Relaxed structures from a DFT study of As on In's site at the P core of the 30° Shockley partial in InP (F-43m)

They can include metastable forms and reference structures, such as a clean host or a free molecule. Learned potentials proposed many of the starting structures, and made any amorphous part.

The defect in the dipole's cell (AsIn287P288), relaxed in r2SCAN:
576
Lattice="22.3452 -20.4671 0.9988 21.172 20.4671 -0.9253 0 0 16.707" pbc="T T T"
P 13.009 9.787 -0.407
In 29.978 10.617 -0.363
In 27.567 7.239 -0.258
P 27.55 9.808 -0.252
In 15.438 10.629 -0.276
P 17.894 6.376 -0.229
P 25.158 6.385 -0.196
In 20.314 7.22 -0.193
P 20.287 9.777 -0.206
In 22.7 10.624 -0.201
P 15.469 13.191 -0.249
P 22.7 13.182 -0.16
In 17.892 14.042 -0.169
In 25.104 14.035 -0.193
In 25.227 3.826 -0.137
P 17.965 16.6 -0.075
P 25.124 16.589 -0.104
In 20.388 17.469 -0.051
In 15.844 0.411 0.026
In 22.945 0.416 0.02
P 13.508 -0.544 0.134
In 28 -2.979 0.232
In 13.595 -3.116 0.259
P 32.978 -3.741 0.367
In 32.951 -6.321 0.482
P 11.211 -4.14 0.522
P 8.76 -7.271 0.662
In 6.336 -3.005 0.767
In 35.418 -2.926 0.849
P 6.396 -0.444 0.875
In 4.061 0.47 0.997
P 42.966 -0.44 1.104
In 40.57 0.425 1.168
P 4.412 3.003 1.246
P 35.622 -0.393 1.279
In 6.866 3.826 1.302
P 6.927 6.383 1.417
In 35.926 3.898 1.514
P 35.966 6.451 1.546
P 9.979 -0.618 1.636
In 9.364 7.202 1.615
As 10.504 -6.043 1.678
P 11.903 2.911 1.715
P 33.523 3.13 1.687
In 31.149 7.276 1.701
P 31.123 9.826 1.745
In 11.799 10.672 1.662
In 14.309 3.822 1.842
P 14.249 6.379 1.761
P 28.763 6.388 1.827
In 16.673 7.226 1.849
P 16.657 9.783 1.823
In 26.314 10.616 1.844
In 28.829 3.826 1.886
P 21.526 6.373 1.903
In 23.939 7.217 1.893
P 23.906 9.774 1.884
In 19.077 10.631 1.882
P 19.094 13.189 1.922
P 26.251 13.171 1.903
In 21.508 14.043 1.94
P 31.267 -0.452 1.977
P 19.184 2.971 1.951
P 26.429 2.969 1.956
In 21.598 3.818 1.966
P 21.564 16.601 2.035
In 23.972 17.468 2.012
P 24.177 -0.443 2.106
In 12.263 0.399 2.136
In 19.346 0.422 2.128
In 26.578 0.414 2.069
In 21.938 -16.619 2.248
P 16.944 -0.432 2.18
P 19.532 -17.482 2.294
P 22.009 -14.061 2.33
In 24.424 -13.211 2.337
P 19.576 -7.238 2.343
In 21.99 -6.394 2.332
P 21.93 -3.839 2.257
In 17.108 -2.983 2.29
In 24.344 -2.994 2.266
In 33.511 0.663 2.331
In 17.201 -13.192 2.388
P 24.448 -10.652 2.365
P 17.204 -10.638 2.413
In 19.611 -9.794 2.365
In 26.869 -9.808 2.412
P 26.859 -7.249 2.38
In 14.748 -6.392 2.352
P 14.706 -3.845 2.414
P 29.235 -3.839 2.354
In 31.655 -2.95 2.392
In 12.353 -9.831 2.487
In 29.281 -6.396 2.457
In 9.954 -3.052 2.518
P 31.731 -10.689 2.558
P 12.3 -7.235 2.599
P 34.166 -7.22 2.598
In 7.457 -6.441 2.759
In 36.6 -6.399 2.828
P 7.55 -3.881 2.799
In 7.815 0.436 2.809
P 36.66 -3.84 2.92
In 39.106 -3.007 3.02
P 2.979 -0.44 3.106
P 39.372 -0.458 3.238
In 0.589 0.435 3.164
In 36.981 0.379 3.348
P 8.138 2.931 3.381
P 37.099 2.964 3.565
In 34.769 7.298 3.645
In 10.6 3.718 3.743
P 10.59 6.303 3.725
In 32.384 3.988 3.804
P 32.348 6.518 3.795
In 13.005 7.211 3.832
P 13.009 9.784 3.771
In 29.918 10.663 3.848
In 27.558 7.232 3.92
P 27.522 9.789 3.925
In 15.435 10.636 3.902
P 15.458 13.199 3.929
P 15.53 2.968 3.969
P 30.039 2.97 3.962
In 17.958 3.815 4.026
In 25.219 3.819 4.037
P 17.891 6.372 3.95
P 25.152 6.376 3.979
In 20.311 7.22 3.987
P 20.289 9.778 3.971
In 22.703 10.629 3.978
P 22.699 13.189 4.026
In 17.883 14.042 4.013
In 25.099 14.054 4.013
In 30.125 0.389 4.105
P 22.816 2.967 4.062
P 17.944 16.599 4.116
P 25.182 16.615 4.075
In 20.364 17.464 4.133
P 27.735 -0.452 4.195
P 20.58 -0.442 4.202
In 15.666 0.424 4.235
In 22.975 0.414 4.185
P 23.134 -17.474 4.334
In 25.554 -16.612 4.341
In 20.718 -2.995 4.34
In 18.319 -16.628 4.391
P 25.632 -14.055 4.43
In 20.798 -13.209 4.422
In 23.228 -9.802 4.449
P 23.207 -7.245 4.426
In 18.346 -6.401 4.422
P 18.314 -3.845 4.373
P 25.566 -3.848 4.374
In 27.986 -2.995 4.416
P 13.226 -0.435 4.369
P 18.39 -14.065 4.464
In 28.058 -13.212 4.497
P 20.814 -10.649 4.452
P 28.096 -10.649 4.512
In 15.994 -9.797 4.503
P 15.923 -7.244 4.466
In 25.628 -6.404 4.456
P 32.993 -3.729 4.541
In 13.47 -2.984 4.488
P 13.578 -10.612 4.581
In 30.523 -9.797 4.626
P 30.537 -7.224 4.565
In 32.956 -6.313 4.657
P 11.056 -3.756 4.723
P 8.717 -7.254 4.818
In 11.111 -6.356 4.772
In 6.423 -2.995 4.923
In 35.46 -2.968 5.02
P 6.739 -0.437 5.006
In 4.293 0.429 5.143
In 33.598 0.656 5.129
P 42.885 -0.444 5.294
In 40.495 0.428 5.372
P 4.447 2.983 5.413
P 35.844 -0.469 5.481
In 6.885 3.819 5.466
P 6.937 6.38 5.582
In 35.952 3.907 5.667
P 35.972 6.46 5.721
In 9.37 7.204 5.782
In 11.799 10.674 5.838
P 11.844 2.884 5.926
P 33.568 3.107 5.861
P 14.233 6.358 5.944
In 31.14 7.295 5.902
P 31.128 9.839 5.917
In 14.277 3.794 6.032
In 28.816 3.828 6.03
P 28.758 6.389 6.002
In 16.661 7.215 6.026
P 16.652 9.776 5.997
In 26.309 10.618 6.024
P 19.194 2.973 6.126
P 26.419 2.967 6.129
In 21.606 3.818 6.143
P 21.529 6.373 6.079
In 23.941 7.217 6.068
P 23.903 9.773 6.063
In 19.074 10.624 6.057
P 19.091 13.183 6.098
P 26.291 13.173 6.078
In 21.502 14.043 6.122
P 31.474 -0.381 6.179
P 21.571 16.602 6.202
In 23.979 17.479 6.173
P 16.971 -0.438 6.28
P 24.149 -0.449 6.298
In 19.367 0.423 6.266
In 26.54 0.413 6.269
In 21.924 -16.615 6.427
P 21.924 -3.842 6.443
In 24.338 -2.999 6.447
P 19.515 -17.48 6.471
P 22.003 -14.058 6.506
In 24.417 -13.2 6.515
P 24.449 -10.643 6.541
In 19.607 -9.793 6.542
P 19.565 -7.237 6.516
In 21.983 -6.397 6.505
P 14.714 -3.858 6.534
P 29.262 -3.816 6.527
In 17.106 -2.99 6.452
In 17.206 -13.186 6.562
P 17.197 -10.631 6.59
In 26.872 -9.799 6.591
P 26.869 -7.238 6.555
In 14.765 -6.412 6.59
In 29.293 -6.379 6.632
In 31.684 -2.906 6.567
In 12.104 0.401 6.568
P 31.733 -10.688 6.732
In 12.375 -9.831 6.698
P 12.374 -7.284 6.757
P 34.165 -7.219 6.775
In 7.517 -6.453 6.929
In 9.921 -3.094 6.945
In 36.599 -6.402 7.019
P 7.524 -3.904 7.01
P 36.648 -3.844 7.128
In 39.086 -2.991 7.21
P 3.007 -0.426 7.197
In 7.682 0.45 7.24
In 0.61 0.437 7.282
P 39.312 -0.439 7.462
In 36.92 0.462 7.602
P 8.093 2.968 7.582
P 9.932 -0.623 7.757
P 37.097 3.019 7.754
In 34.766 7.279 7.835
In 10.564 3.745 7.942
P 10.579 6.323 7.905
P 13.01 9.79 7.947
In 32.367 3.904 7.952
P 32.356 6.458 7.96
In 13.001 7.217 8.01
In 29.914 10.64 8.023
P 15.559 2.974 8.141
P 30.001 3 8.128
P 17.898 6.387 8.126
In 27.552 7.217 8.101
P 20.287 9.781 8.149
P 27.517 9.774 8.101
In 15.439 10.631 8.079
P 15.469 13.192 8.108
In 30.18 0.452 8.209
P 22.815 2.965 8.243
In 17.972 3.835 8.196
In 25.222 3.816 8.218
P 25.146 6.372 8.159
In 20.318 7.226 8.162
In 22.701 10.627 8.156
P 22.701 13.183 8.203
In 17.893 14.043 8.19
In 25.107 14.035 8.18
P 27.786 -0.436 8.341
P 17.965 16.6 8.28
P 25.131 16.591 8.252
In 20.387 17.469 8.306
P 20.538 -0.434 8.39
In 15.862 0.44 8.386
In 22.943 0.412 8.374
P 23.14 -17.474 8.5
In 25.561 -16.614 8.5
P 25.579 -3.84 8.547
In 20.705 -2.987 8.519
P 13.525 -0.484 8.492
In 18.33 -16.617 8.576
P 18.393 -14.057 8.641
P 25.635 -14.057 8.596
In 20.8 -13.204 8.602
P 20.818 -10.646 8.625
In 23.232 -9.798 8.626
P 23.212 -7.241 8.597
In 18.37 -6.393 8.616
In 25.632 -6.397 8.629
P 18.298 -3.835 8.554
In 27.999 -2.981 8.585
In 28.063 -13.221 8.666
P 28.095 -10.657 8.687
In 15.989 -9.798 8.691
P 15.965 -7.241 8.678
P 30.532 -7.23 8.742
P 32.978 -3.74 8.721
In 13.552 -3.041 8.651
P 13.58 -10.634 8.789
In 30.522 -9.803 8.801
In 32.952 -6.32 8.836
In 11.176 -6.566 8.885
P 11.227 -4.051 8.865
P 8.738 -7.285 8.987
In 6.347 -3.006 9.104
In 35.418 -2.925 9.202
P 6.395 -0.442 9.235
In 4.062 0.47 9.356
P 42.965 -0.44 9.458
In 40.57 0.426 9.522
P 35.623 -0.392 9.631
P 4.41 3.004 9.601
In 6.861 3.834 9.662
P 6.925 6.39 9.774
In 35.927 3.894 9.871
P 35.968 6.446 9.913
P 9.98 -0.641 9.999
P 33.524 3.128 10.041
In 9.364 7.204 9.97
In 11.798 10.673 10.017
P 11.897 2.92 10.071
P 14.249 6.382 10.116
In 31.151 7.291 10.055
P 31.141 9.836 10.089
In 14.307 3.826 10.197
In 28.83 3.826 10.241
P 28.768 6.386 10.181
In 16.674 7.228 10.205
In 23.941 7.222 10.248
P 16.659 9.786 10.178
P 23.909 9.779 10.24
In 19.08 10.633 10.238
In 26.318 10.626 10.198
P 26.319 13.183 10.248
P 31.266 -0.452 10.332
P 19.187 2.974 10.305
P 26.431 2.969 10.31
In 21.6 3.82 10.321
P 21.529 6.376 10.257
P 19.101 13.191 10.281
In 21.517 14.043 10.304
In 26.579 0.415 10.423
P 21.567 16.601 10.391
In 23.977 17.466 10.366
P 16.95 -0.431 10.534
P 24.179 -0.442 10.46
In 12.249 0.409 10.496
In 19.35 0.424 10.484
P 19.531 -17.481 10.647
In 21.937 -16.618 10.602
P 21.934 -3.839 10.609
In 17.102 -2.986 10.647
In 24.347 -2.993 10.619
P 22.007 -14.06 10.682
In 17.202 -13.194 10.741
In 24.422 -13.21 10.691
P 24.446 -10.651 10.718
In 19.613 -9.795 10.718
P 19.59 -7.239 10.698
P 26.857 -7.249 10.731
In 22 -6.394 10.683
P 29.234 -3.839 10.707
In 31.654 -2.95 10.746
In 33.511 0.662 10.684
P 17.208 -10.643 10.763
In 26.867 -9.808 10.766
In 14.761 -6.418 10.784
In 29.279 -6.397 10.809
P 14.712 -3.856 10.76
P 31.731 -10.687 10.913
In 12.392 -9.819 10.917
In 9.971 -3.109 10.856
P 12.371 -7.273 10.983
P 34.165 -7.219 10.953
In 7.551 -6.439 11.09
P 7.564 -3.886 11.139
In 36.599 -6.398 11.182
In 7.832 0.429 11.162
P 36.659 -3.839 11.274
In 39.105 -3.007 11.374
P 2.977 -0.44 11.463
In 0.588 0.436 11.519
P 39.373 -0.458 11.592
In 36.982 0.376 11.702
P 8.138 2.928 11.733
P 37.1 2.961 11.92
In 34.774 7.296 12.021
In 10.597 3.719 12.1
P 10.589 6.304 12.081
P 32.352 6.516 12.144
P 13.009 9.784 12.125
In 32.385 3.989 12.157
In 13.005 7.211 12.187
In 29.933 10.662 12.193
P 15.53 2.967 12.321
P 30.039 2.971 12.318
P 17.893 6.374 12.304
P 25.158 6.38 12.333
In 20.313 7.222 12.341
In 27.564 7.236 12.272
P 20.295 9.781 12.326
P 27.533 9.792 12.274
In 15.434 10.636 12.256
In 22.71 10.633 12.334
P 15.457 13.199 12.283
P 22.819 2.971 12.416
In 17.957 3.816 12.378
In 25.222 3.823 12.39
P 22.737 13.193 12.382
In 17.882 14.042 12.367
In 25.153 14.047 12.359
P 25.193 16.61 12.426
P 27.735 -0.451 12.549
In 22.979 0.419 12.539
In 30.125 0.391 12.459
P 17.944 16.599 12.47
In 20.364 17.465 12.486
P 20.585 -0.438 12.558
In 15.666 0.421 12.585
P 23.133 -17.473 12.688
In 18.319 -16.627 12.746
In 25.553 -16.611 12.696
P 18.329 -3.844 12.722
P 25.567 -3.847 12.728
In 20.727 -2.99 12.693
P 13.228 -0.442 12.716
P 18.391 -14.064 12.819
P 25.631 -14.055 12.785
In 20.797 -13.208 12.776
P 20.815 -10.649 12.806
In 23.229 -9.801 12.804
P 15.988 -7.254 12.849
P 23.212 -7.243 12.781
In 18.381 -6.399 12.79
In 25.631 -6.402 12.81
In 13.478 -2.992 12.831
In 27.987 -2.993 12.77
In 28.057 -13.212 12.855
P 28.094 -10.65 12.867
In 16.001 -9.8 12.858
P 30.534 -7.224 12.918
P 32.992 -3.729 12.895
P 13.599 -10.631 12.987
In 30.521 -9.797 12.981
In 32.954 -6.313 13.011
P 11.073 -3.807 13.047
P 8.79 -7.254 13.144
In 11.225 -6.422 13.135
In 6.432 -2.999 13.259
In 35.458 -2.968 13.374
P 6.741 -0.443 13.353
In 4.296 0.428 13.496
In 33.598 0.655 13.483
P 42.884 -0.443 13.648
In 40.494 0.429 13.726
P 35.844 -0.47 13.836
P 4.45 2.982 13.767
In 6.891 3.807 13.823
P 6.938 6.371 13.938
In 35.955 3.899 14.026
P 35.981 6.447 14.086
In 9.368 7.203 14.138
P 33.568 3.106 14.214
In 31.158 7.315 14.247
P 31.183 9.856 14.246
In 11.798 10.673 14.191
P 11.842 2.867 14.281
P 14.232 6.35 14.297
In 14.273 3.784 14.385
In 28.821 3.841 14.384
P 21.534 6.377 14.433
P 28.772 6.404 14.354
In 16.659 7.211 14.379
In 23.947 7.222 14.421
P 16.652 9.773 14.351
P 23.916 9.78 14.418
In 19.074 10.624 14.41
In 26.327 10.621 14.373
P 19.096 13.183 14.447
P 26.353 13.177 14.443
P 31.473 -0.381 14.533
P 19.194 2.973 14.478
P 26.425 2.975 14.483
In 21.606 3.821 14.496
In 21.51 14.042 14.464
In 23.982 17.478 14.519
P 16.971 -0.446 14.629
In 19.364 0.422 14.619
In 26.543 0.419 14.624
P 21.574 16.601 14.552
P 24.153 -0.444 14.652
P 19.514 -17.48 14.825
In 21.923 -16.615 14.781
P 21.93 -3.839 14.797
In 17.109 -3 14.796
In 24.342 -2.994 14.802
P 22.002 -14.057 14.861
In 17.21 -13.184 14.92
In 24.416 -13.199 14.869
P 24.449 -10.642 14.895
In 19.61 -9.794 14.9
In 26.871 -9.798 14.946
P 19.589 -7.238 14.883
P 26.868 -7.237 14.911
In 14.654 -6.483 14.895
In 21.998 -6.394 14.866
P 14.735 -3.904 14.851
P 29.262 -3.816 14.881
In 31.684 -2.905 14.921
In 12.103 0.376 14.911
P 17.203 -10.632 14.951
In 12.395 -9.634 15.036
In 29.293 -6.379 14.987
P 31.732 -10.689 15.086
P 34.163 -7.22 15.129
In 7.587 -6.437 15.228
P 12.267 -7.133 15.303
In 9.915 -3.176 15.254
In 36.596 -6.402 15.371
P 7.507 -3.903 15.365
P 36.647 -3.845 15.481
P 3.007 -0.428 15.548
In 39.085 -2.992 15.563
In 0.611 0.437 15.634
In 7.702 0.417 15.585
P 39.312 -0.44 15.816
P 8.104 2.942 15.936
In 36.92 0.457 15.958
P 9.946 -0.695 16.101
P 37.1 3.013 16.112
In 34.762 7.298 16.176
In 10.569 3.738 16.295
In 32.369 3.907 16.304
P 10.58 6.317 16.258
P 32.357 6.461 16.311
In 13.001 7.214 16.362
P 15.549 2.951 16.494
P 30.002 3.004 16.481
In 17.963 3.822 16.548
In 30.181 0.455 16.562
P 22.82 2.971 16.596
P 20.539 -0.432 16.743
P 27.788 -0.434 16.695
P 23.141 -17.475 16.853
In 18.331 -16.617 16.932
In 25.563 -16.615 16.852
P 25.635 -14.058 16.949
P 18.299 -3.834 16.905
P 25.58 -3.839 16.902
In 20.705 -2.985 16.872
P 18.395 -14.057 16.999
In 20.801 -13.205 16.958
In 28.064 -13.224 17.019
P 28.095 -10.659 17.04
P 20.821 -10.647 16.984
In 15.985 -9.79 17.048
In 23.233 -9.798 16.983
P 15.955 -7.237 16.986
P 23.216 -7.241 16.96
In 18.359 -6.393 16.961
In 25.635 -6.395 16.987
P 13.571 -10.614 17.099
P 30.532 -7.23 17.096
In 30.521 -9.803 17.155
